{"formula": "orthorhombic CaTiO3", "sg": "Pnma", "case": "Bi substituting for Ca, 25% Bi", "xc": "r²SCAN+rVV10", "remark": "doubtful", "net spin magnetization integrated over the cell [μ_B]": 0.279, "largest atomic spin magnetic moment [μ_B]": 0.058}
{"formula": "ordered In₀.₇₅Ga₀.₂₅P₀.₇₅Sb₀.₂₅", "sg": "Amm2", "case": "neutral phosphorus-on-gallium antisite defect (P(Ga)), 32-atom cell", "xc": "r²SCAN", "remark": "doubtful", "net spin magnetization integrated over the cell [μ_B]": 0.111, "largest atomic spin magnetic moment [μ_B]": 0.022}
{"formula": "ordered Mg₀.₇₅Zn₀.₂₅O", "sg": "Imm2", "case": "neutral zinc vacancy (V(Zn)), 32-atom cell", "xc": "TPSS", "net spin magnetization integrated over the cell [μ_B]": 2, "largest atomic spin magnetic moment [μ_B]": 0.262}
{"formula": "ZnInF₅", "sg": "C2/c", "case": "neutral indium vacancy (V(In)), 28-atom cell", "xc": "r²SCAN+D3(BJ)", "net spin magnetization integrated over the cell [μ_B]": 3, "largest atomic spin magnetic moment [μ_B]": 0.472}
{"formula": "Ga₆P₂AsSb₃", "sg": "P3m1", "case": "neutral gallium vacancy (V(Ga)) (next to 3 As and 1 Sb), 36-atom cell", "xc": "GGA-PBEsol", "remark": "doubtful: the moment doesn't fit the electron count, so bands are partly filled on this k-mesh", "net spin magnetization integrated over the cell [μ_B]": 0.687, "largest atomic spin magnetic moment [μ_B]": 0.056}
{"formula": "InAl₂P₃", "sg": "R3", "case": "germanium dopant on an aluminum site (Ge(Al)) (site 1 of 2), 1 in 16", "xc": "r²SCAN+rVV10", "net spin magnetization integrated over the cell [μ_B]": 1, "largest atomic spin magnetic moment [μ_B]": 0.145}
{"formula": "V2TiMoS8", "sg": "Pmm2", "case": "P substituting for S (next to 2 Mo and 1 V), 6.25% P", "xc": "M06-SX", "remark": "doubtful", "net spin magnetization integrated over the cell [μ_B]": 1.029, "largest atomic spin magnetic moment [μ_B]": 1.159}
{"formula": "BaGa₄O₇", "sg": "C2/c", "case": "nitrogen dopant on an oxygen site (N(O)) (site 3 of 4), 1 in 14", "xc": "r²SCAN", "net spin magnetization integrated over the cell [μ_B]": 1, "largest atomic spin magnetic moment [μ_B]": 0.687}
{"formula": "ordered Mg₀.₅Cd₀.₂₅Zn₀.₂₅O", "sg": "Pm", "case": "neutral cadmium vacancy (V(Cd)) (site 2 of 2), 32-atom cell", "xc": "r²SCAN+D3(BJ)", "net spin magnetization integrated over the cell [μ_B]": 1.996, "largest atomic spin magnetic moment [μ_B]": 0.510}
{"formula": "Zn₂SiO₄ phase II", "case": "silver dopant on a silicon site (Ag(Si)), 1 in 8", "xc": "LDA", "net spin magnetization integrated over the cell [μ_B]": 3, "largest atomic spin magnetic moment [μ_B]": 0.773}
{"formula": "InGaZnO₄", "sg": "R3m", "case": "rhenium dopant on a zinc site (Re(Zn)), 1 in 4", "xc": "LDA", "remark": "doubtful", "net spin magnetization integrated over the cell [μ_B]": 0.107, "largest atomic spin magnetic moment [μ_B]": 0.092}
{"formula": "Y2Sc3AlN6", "sg": "C2", "case": "neutral Al vacancy, 48-atom cell", "xc": "mBEEF", "remark": "doubtful: the moment doesn't fit the electron count, so bands are partly filled on this k-mesh", "net spin magnetization integrated over the cell [μ_B]": 1.616, "largest atomic spin magnetic moment [μ_B]": 0.338}
{"formula": "BaCa3Se4", "sg": "P63/mmc", "case": "neutral Ca interstitial, 48-atom cell", "xc": "LDA", "remark": "doubtful", "net spin magnetization integrated over the cell [μ_B]": 0.000}
{"formula": "ordered MoS₁.₂₅Se₀.₅Te₀.₂₅", "sg": "P3m1", "case": "chlorine dopant on a sulfur site (Cl(S)) (site 3 of 5), 1 in 15", "xc": "r²SCAN", "remark": "doubtful: the moment doesn't fit the electron count, so bands are partly filled on this k-mesh", "net spin magnetization integrated over the cell [μ_B]": 0.680, "largest atomic spin magnetic moment [μ_B]": 0.171}
{"formula": "Ti₃Au₂In", "sg": "P4/mmm", "case": "neutral indium self-interstitial (Inᵢ), 24-atom cell", "xc": "GGA-PBEsol", "remark": "doubtful", "net spin magnetization integrated over the cell [μ_B]": 2.989}
{"formula": "BiSbOS₂", "sg": "Cmme", "case": "arsenic dopant on a sulfur site (As(S)) (4-fold site), 1 in 12", "xc": "LDA", "remark": "doubtful", "net spin magnetization integrated over the cell [μ_B]": 0.000, "largest atomic spin magnetic moment [μ_B]": 0.000}
{"formula": "YSc3In2N6", "sg": "Amm2", "case": "neutral N vacancy (next to 1 In and 5 Sc), 24-atom cell", "xc": "r²SCAN0", "remark": "doubtful", "net spin magnetization integrated over the cell [μ_B]": 0.498, "largest atomic spin magnetic moment [μ_B]": 0.058}
{"formula": "Ba3Hf2ZrO9", "sg": "P-3m1", "case": "N substituting for O (next to 1 Hf and 1 Zr), 1 in 18", "xc": "r²SCAN+D3(BJ)-ATM", "net spin magnetization integrated over the cell [μ_B]": 1, "largest atomic spin magnetic moment [μ_B]": 0.699}
{"formula": "RbK3Au2P2", "sg": "Pm", "case": "neutral P vacancy (site 1 of 2), 32-atom cell", "xc": "GGA-PBEsol", "remark": "doubtful", "net spin magnetization integrated over the cell [μ_B]": 0.188, "largest atomic spin magnetic moment [μ_B]": 0.006}
{"formula": "NbVO₅", "sg": "Pnma", "case": "bromine dopant on an oxygen site (Br(O)) (site 3 of 4), 1 in 20", "xc": "r²SCAN", "remark": "doubtful: the moment doesn't fit the electron count, so bands are partly filled on this k-mesh", "net spin magnetization integrated over the cell [μ_B]": 0.841, "largest atomic spin magnetic moment [μ_B]": 0.122}
{"formula": "Cd4ZnS4Te", "sg": "R3m", "case": "Cu substituting for Cd (site 4 of 4), 1 in 16", "xc": "GGA-PBEsol", "remark": "doubtful: the moment doesn't fit the electron count, so bands are partly filled on this k-mesh", "net spin magnetization integrated over the cell [μ_B]": 0.554, "largest atomic spin magnetic moment [μ_B]": 0.122}
{"formula": "La₂PbCl₂", "sg": "P-3m1", "case": "neutral chlorine-on-lead antisite defect (Cl(Pb)), 30-atom cell", "xc": "r²SCAN+D3(BJ)", "remark": "doubtful: the moment doesn't fit the electron count, so bands are partly filled on this k-mesh", "net spin magnetization integrated over the cell [μ_B]": 1.188, "largest atomic spin magnetic moment [μ_B]": 0.091}
{"formula": "ZrMn₆GaSn₅", "sg": "P-6m2", "case": "neutral tin vacancy (V(Sn)) (site 1 of 4), 39-atom cell", "xc": "BEEF-vdW", "remark": "doubtful", "net spin magnetization integrated over the cell [μ_B]": 45.36}
{"formula": "CrCo3", "sg": "Pm-3m", "case": "W substituting for Cr, 1 in 8", "xc": "LDA", "remark": "doubtful", "net spin magnetization integrated over the cell [μ_B]": 0.343}
{"formula": "Sr₃Ti₂SnO₉", "sg": "P-3m1", "case": "neutral strontium vacancy (V(Sr)) (site 1 of 2), 30-atom cell", "xc": "GGA-PBEsol", "remark": "doubtful: the moment doesn't fit the electron count, so bands are partly filled on this k-mesh", "net spin magnetization integrated over the cell [μ_B]": 1.007, "largest atomic spin magnetic moment [μ_B]": 0.210}
{"formula": "YLuTa2O8", "sg": "C2", "case": "neutral H interstitial, 24-atom cell", "xc": "r²SCAN", "net spin magnetization integrated over the cell [μ_B]": 1, "largest atomic spin magnetic moment [μ_B]": 0.466}
{"formula": "Co₃Se₄O₁₀Cl₂", "sg": "C2/m", "case": "neutral selenium vacancy (V(Se)), 38-atom cell", "xc": "r²SCAN", "net spin magnetization integrated over the cell [μ_B]": 20, "largest atomic spin magnetic moment [μ_B]": 2.828}
{"formula": "tetragonal double perovskite Sr₂ZnWO₆", "case": "scandium dopant on a strontium site (Sc(Sr)), 1 in 6", "xc": "SCAN+rVV10", "net spin magnetization integrated over the cell [μ_B]": 1.001, "largest atomic spin magnetic moment [μ_B]": 0.308}
{"formula": "ZnTe", "sg": "Pmmn", "case": "indium dopant on a zinc site (In(Zn)) (site 1 of 2), 1 in 12", "xc": "GGA-PBEsol", "remark": "doubtful", "net spin magnetization integrated over the cell [μ_B]": 0.219, "largest atomic spin magnetic moment [μ_B]": 0.041}
{"formula": "KTcCl₃", "sg": "Cc", "case": "neutral chlorine self-interstitial (Clᵢ), 40-atom cell", "xc": "r²SCAN+rVV10", "net spin magnetization integrated over the cell [μ_B]": 1, "largest atomic spin magnetic moment [μ_B]": 0.607}
{"formula": "Na₂AgSbCl₆", "sg": "R3", "case": "magnesium dopant on a silver site (Mg(Ag)), 1 in 4", "xc": "r²SCAN+rVV10", "net spin magnetization integrated over the cell [μ_B]": 1, "largest atomic spin magnetic moment [μ_B]": 0.149}
{"formula": "In5Al3As8", "sg": "R3m", "case": "Si substituting for Al (site 1 of 3), 1 in 9", "xc": "GGA-PBEsol", "remark": "doubtful: it relaxed to a cell whose proportions differ from the given one's by over 8%", "net spin magnetization integrated over the cell [μ_B]": 0.375, "largest atomic spin magnetic moment [μ_B]": 0.061}